First-principles data

With LAK ΔSCF on r2SCAN geometries, we obtain for a Ga atom (neighbours O at 1.79, 1.81, 1.84 and 1.90 Å; nearest metal Ga at 2.94 Å) in InGaZnO4 (amorphous, quench rate = 3 K/ps) (defect-free, quenched sample 3) (remark: not checked against measurements; a learned potential made the glass) a Ga 2p core-level shift (CLS) from the mean Ga binding energy in the pristine film of -0.27 eV.
With LAK ΔSCF on r2SCAN geometries, we obtain for a random atom in amorphous Ga2O3 (defect-free) (remark: not checked against measurements; a learned potential made the glass) a Ga 2p BE shift vs. the defect-free film's Ga mean (average of 8 sites) of 0.06 eV, a Ga 2p BE shift vs. the defect-free film's Ga mean (lowest of 8 sites) of -0.21 eV, a highest Ga 2p core-level shift among 8 sites, relative to the mean Ga 2p binding energy of the defect-free film of 0.29 eV, a 1σ scatter in ΔE_B(Ga 2p) over 8 sites of 0.17 eV, a mean shift in Ga 2p core-electron binding energy (ΔCEBE) across the 4 sites whose first coordination shell is 4 O, measured from the Ga average in the defect-free film of 0.18 eV and a mean shift in Ga 2p core-electron binding energy (ΔCEBE) across the 3 sites whose first coordination shell is 5 O, measured from the Ga average in the defect-free film of -0.06 eV.